Computed values

amorphous In-Ga-O with In:Ga = 1:2, O atom (bonded to 3 Ga at 1.86 to 1.97 Å), undefected host, quenched structure no. 6 / HSE06 on r²SCAN geometries (remark: such values missed their lab check; a learned potential made the glass) / nuclear quadrupole coupling constant C_Q of ¹⁷O: 5.65 MHz